First-principles data

| formula | symmetry | case | method | remark | result | measured |
|---|---|---|---|---|---|---|
| ordered Mg0.5Hg0.5Se | P3m1, No. 156 | - | r²SCAN | without LO-TO splitting | highest phonon wavenumber at q = 0 (without LO–TO splitting) 297 1/cm | - |
| Y2Ni4Si2AsP | Amm2, No. 38 | - | BLYP | - | volume per atom 15.9 A^3/atom | - |
| Rh2PtNiAl4 | R-3m, No. 166 | [1-100]–[0001] shear strain: +4.5% | PBEsol | without LO-TO splitting | highest phonon wavenumber at q = 0 (without LO–TO splitting) 347 1/cm | - |
| Fr2CuAgTiSe4 | C222, No. 21 | - | TM | - | formation energy -0.94 eV/atom | - |
| scheelite-type LuVO4 | - | - | HSE06 | - | calculated bandgap 4.14 eV | LuVO4 (I41/amd): band gap = 3.8 eV (single crystal) |
| ordered MgS0.2Te0.8 | I-4, No. 82 | - | LDA | - | harmonic mean of the directional hole effective masses 0.469 mₑ | - |
| ordered MgTe0.25Se0.75 | P6_3mc, No. 186 | - | r²SCAN | - | mass density 3.432 g/cc; average nearest-neighbor distance 2.602 Å; unit-cell edge length a 8.611 Å; unit-cell parameter c 6.959 Å; average distance from Te to its 4 nearest neighbors 2.768 Å; average distance from Se to its 4 nearest neighbors 2.584 Å | - |
| ScZrGe | P4/nmm, No. 129 | - | HSE06 | - | formation energy -0.77 eV/atom | - |
| CsInSe | Cmcm | - | HISS | - | calculated Eg (direct) 0.297 eV | - |
| ordered ZnSe0.125Te0.875 | P3m1, No. 156 | - | HSE06 | - | calculated bandgap 1.63 eV | - |
| In2S2Te | R3m | - | r²SCAN+rVV10 | - | formation energy -0.60 eV/atom | - |
| In3YSb2Te6 | Cm, No. 8 | - | PET-OMAD-S (machine-learned potential) | - | B0 28 GPa | - |